DFT results

* BaCu2Si in Pmmn, (100) surface, 4.2 Å film: r²SCAN work function Φ 2.93 eV
* Mo6Nb5Ta(001) slab in Immm, no. 71, 20.3 Å slab: HSE work function Φ 4.55 eV
* SnCu2Sr(11-20) slab in R-3m, no. 166, 6.7 Å slab: HSE (remark: doubtful: this k-mesh is coarse for a metal) work function Φ 3.92 eV
* CaMgIn in Pnma, (001) surface, 17.5 Å film: r²SCAN work function Φ 3.15 eV
* ZnIrMnTi(110) slab in F-43m, no. 216, 4.2 Å slab: LDA (remark: doubtful) work function Φ 4.42 eV
* In2Au4MgCa(11-20) slab in R-3m, no. 166, 4.8 Å slab: GGA-PBEsol work function Φ 3.79 eV
* CuPt4(110) slab in I4/m, no. 87, 8.6 Å slab: GGA-PBEsol work function Φ 5.50 eV
* Cu9Ag(110) slab in P4/mmm, no. 123, 3.7 Å slab: LDA work function Φ 4.85 eV
* TaCs2Br6(110) slab in Fm-3m, no. 225, 15.1 Å slab: HSE work function Φ 3.82 eV
* NiTaSi(11-20) slab in R-3m, no. 166, 7.7 Å slab: LDA work function Φ 4.64 eV
* Al2PdTi3(100) slab in Cmmm, no. 65, 3.8 Å slab: GGA-PBEsol work function Φ 3.92 eV
* B2 CuBe(110) slab, 9.4 Å slab: HSE work function Φ 5.06 eV
* ReOF2, nanosheet: r²SCAN work function Φ 7.20 eV
* Zn2Rh2Mg(100) slab in P4/mbm, no. 127, 13.8 Å slab: LDA work function Φ 4.62 eV
* Ca2AuGa in Amm2, (010) surface, 6.1 Å film: r²SCAN work function Φ 3.20 eV
* Au2Al in Pnma, (001) surface, 8.9 Å film: r²SCAN+SOC work function Φ 4.76 eV
* Mo3CoNi2Si3 in Imm2, (010) surface, 8.1 Å film: GGA-PBEsol work function Φ 4.76 eV
* Pt4Rh4V(110) slab in I4/mmm, no. 139, 5.8 Å slab: HSE work function Φ 5.16 eV
* L12 SnPt3(111) slab in Pm-3m, no. 221, 6.9 Å slab: r²SCAN+SOC work function Φ 5.07 eV
* In2PdIrMg4(11-20) slab in P-6m2, no. 187, 11.5 Å slab: HSE12 work function Φ 4.22 eV
* IrP2 in P21/c, (010) surface, 8.7 Å film: r²SCAN+D3(BJ)-ATM work function Φ 5.18 eV
* InSrBa(110) slab in F-43m, no. 216, 8.6 Å slab: r²SCAN+SOC work function Φ 2.70 eV
* BiAg5Te6(010) slab in C2/m, no. 12, 6.2 Å slab: HSE work function Φ 4.94 eV
* Au8Sb, (110) slab, around 13 Å in thickness: HISS work function Φ 4.92 eV
* WMoS2Se2, Cl substituting for S (next to 2 Mo and 1 W) in a sheet, 1 in 12: GGA-PBEsol (remark: doubtful) work function Φ 3.60 eV
* Ir3Ru(111) slab in Pm-3m, no. 221, 6.6 Å slab: TM work function Φ 5.24 eV
* CuMoTi2(110) slab in Fm-3m, no. 225, 4.3 Å slab: r²SCAN work function Φ 4.24 eV
* MoV2(110) slab in I4/mmm, no. 139, 12.8 Å slab: LDA work function Φ 5.18 eV
* Zn4Ag3Rh(110) slab in P4/mmm, no. 123, 8.6 Å slab: GGA-PBEsol work function Φ 4.75 eV
* LaCoAl in C2/m, (010) surface, 4.4 Å film: WC work function Φ 1.68 eV
* Mo2Ta2C3(010) slab in C2/m, no. 12, 4.6 Å slab: GGA-PBEsol work function Φ 4.13 eV
* ordered Ge0.4Si0.6C in Imm2, no. 44, nanosheet, 1 ML: r²SCAN+rVV10 (remark: doubtful) work function Φ 4.71 eV